With SevenNet-l3i5 (machine-learned potential), we obtain for Cu2MnN2 in P-3m1 (remark: doubtful: it relaxed to a cell whose proportions differ from the given one's by over 8%) a formation energy of 0.3 eV per atom. With GLLB-SC, we obtain for Li3Sb in Fm-3m (+2.4% biaxial strain in the (111) plane) an electron effective mass of 0.35 electron masses.